Simulation summary

cubic B4 N3 P1 in P4̄3m, #215 / TPSS (remark: doubtful: it includes the strain energy of another functional's geometry) / energy of mixing from BN and BP in the F-43m structure 481.4 meV/atom
tetragonal B2 N1 P1 in P4̄m2, #115 / LDA (remark: doubtful: it includes the strain energy of another functional's geometry) / energy of mixing from BN and BP in the F-43m structure 539.4 meV/atom